r²SCAN+rVV10+SOC predicts that the (001) facet of Zr₂NiCu (P2₁/m, #11) (t_film = 11.9 Å) has a work function φ of 3.1 eV.
PBEsol predicts that the (101) facet of IrRh₄In₅ (P4/mmm, #123) (t_film = 12.2 Å) has a work function φ of 4.0 eV.
r²SCAN+SOC gives the (0001) facet of RhPd (P3̄m1, #164) (t_film = 8.9 Å) a work function φ of 5.1 eV.
HSE06 gives the (010) facet of La₂RhSn₄ (Amm2, #38) (t_film = 4.6 Å) a work function φ of 3.2 eV.
rMS-RPBEl gives a (111) film of Mn3Sb (about 9 Å thick, with Rh for the outermost Mn) a work function φ of 4.4 eV.
PBEsol gives a (101) thin film of Sr₂YCu₃O₆ (roughly 11 angstroms thick, using the ordered phase's crystallographic axes, outermost copper atoms replaced by silver) a work function φ of 3.7 eV.
HISS predicts that the (101̄0) facet of Y₃NiIn₂Ga₃ (P6̄2m, #189) (t_film = 6.1 Å) has a work function φ of 3.6 eV.
SOGGA gives the (100) facet of In₂AlSb₃ (Pmmn, #59) (t_film = 12.5 Å) a work function φ of 4.1 eV.
PBEsol predicts that the (100) facet of PrCo₂Si₂ (I4/mmm, #139) (t_film = 5.8 Å) has a work function φ of 3.9 eV.
r2SCAN gives an isolated sheet of Li₂IrCl₆ (R3̄, #148) (1L) a work function φ of 7.1 eV.
HISS predicts that the (110) facet of V₄W₃Cr (P4/mmm, #123) (t_film = 6.4 Å) has a work function φ of 5.0 eV.
TASK gives the (001) facet of TaIrSi (Pnma, #62) (t_film = 7.3 Å) a work function φ of 4.3 eV.
optB88-vdW gives the (112̄0) facet of Hf₄C₂AsS (P6̄m2, #187) (t_film = 8.4 Å) a work function φ of 3.9 eV.
r2SCAN gives Se substituting for Te (next to 3 Hf) in a sheet of Hf3TiTe8 (1 in 24) a work function φ of 4.9 eV.
r²SCAN+SOC predicts that the (101) surface of Ba5CaMg4 (P4/mmm) (16.7 Å film) has a work function φ of 2.7 eV.
r2SCAN gives the (001) facet of TiAs (P2₁3, #198) (t_film = 12.5 Å) a work function φ of 4.3 eV.
PBEsol gives the (0001) facet of Sc₄Ir₃ (R3̄m, #166) (t_film = 21.9 Å) a work function φ of 2.9 eV.
PBEsol predicts that the (112̄0) facet of BaPtZn (P6₃/mmc, #194) (t_film = 8.8 Å) has a work function φ of 2.9 eV.
BEEF-vdW predicts that the (110) surface of Rh8Cu (I4/mmm) (5.6 Å film) has a work function φ of 5.2 eV.
PBEsol gives the point defect F_Cl in a sheet of OsO₂Cl₂ (1 out of 8) (remark: doubtful) a work function φ of 6.9 eV.
HSE06 predicts that a (112̄0) thin film of RhCo₃Pt (thickness ≈ 8 Å, Cu substituted for the outermost Rh) has a work function φ of 4.4 eV.
r2SCAN gives the (001) facet of Mg₄YAg (Pmma, #51) (t_film = 7.6 Å) a work function φ of 3.5 eV.
r2SCAN gives the (100) facet of ScRuNiSi₂ (I4̄m2, #119) (t_film = 5.8 Å) a work function φ of 4.5 eV.
r²SCAN+rVV10 gives the (100) surface of VCr8 (I4/mmm) (17.0 Å film) (remark: doubtful: a missing or small moment may come from starting with too little spin, or none) a work function φ of 4.4 eV.
LDA gives the (10-10) surface of AgAl5 (P-3m1) (9.9 Å film) a work function φ of 4.3 eV.
PBEsol predicts that the (112̄0) facet of VSnO₂ (R3̄m, #166) (t_film = 4.6 Å) has a work function φ of 3.8 eV.
r2SCAN gives the (112̄0) facet of AgCu₂ (P3̄m1, #164) (t_film = 5.4 Å) a work function φ of 4.2 eV.
r2SCAN predicts that the (110) facet of Zr₂Ta₂Rh (I4/mmm, #139) (t_film = 4.7 Å) has a work function φ of 4.1 eV.
LDA predicts that the (001) facet of Ti₃VC₃ (Cmcm, #63) (t_film = 8.6 Å) has a work function φ of 4.4 eV.
TM predicts that the (110) facet of Heusler MgNi₂Sb (t_film = 10.8 Å) has a work function φ of 4.1 eV.
optB88-vdW gives the (101̄0) facet of Au₅Cu (P6̄2m, #189) (t_film = 17.0 Å) a work function φ of 5.4 eV.
PBEsol gives the (100) facet of Mg₂IrSi₂ (P4/mbm, #127) (t_film = 9.3 Å) a work function φ of 4.0 eV.